Y3InGa3 in C2/m, #12 / r²SCAN / Y 4d orbital occupancy per atom: 2.0 / centre of gravity of the occupied Y 4d states with respect to the Fermi energy: -1.73 eV / In 5s orbital occupancy per atom: 1.0 / centre of gravity of the occupied In 5s states with respect to the Fermi energy: -6.36 eV / In 5p orbital occupancy per atom: 2.1 / centre of gravity of the occupied In 5p states with respect to the Fermi energy: -3.27 eV
In2Ga3 in Fdd2, #43 / r²SCAN / In 5s orbital occupancy per atom: 1.2 / centre of gravity of the occupied In 5s states with respect to the Fermi energy: -4.52 eV / In 5p orbital occupancy per atom: 1.5 / centre of gravity of the occupied In 5p states with respect to the Fermi energy: -3.88 eV / Ga 4s orbital occupancy per atom: 1.2 / centre of gravity of the occupied Ga 4s states with respect to the Fermi energy: -5.69 eV
Pb2SCl2 in P-3m1, #164 / r2SCAN+rVV10 / Pb 6s orbital occupancy per atom: 2.0 / mean energy of the filled lead 6s states measured from the valence band edge: -6.59 eV / Pb 6p orbital occupancy per atom: 1.4 / S 3p orbital occupancy per atom: 4.8 / mean energy of the filled sulfur 3p states measured from the valence band edge: -1.71 eV / Cl 3p orbital occupancy per atom: 5.4
KSnO(AsO4) in Pna21 / r²SCAN / K 3p orbital occupancy per atom: 6.0 / mean energy of the filled potassium 3p states measured from the valence band edge: -11.31 eV / Sn 5s orbital occupancy per atom: 0.7 / mean energy of the filled tin 5s states measured from the valence band edge: -6.76 eV / Sn 5p orbital occupancy per atom: 0.9 / mean energy of the filled tin 5p states measured from the valence band edge: -4.09 eV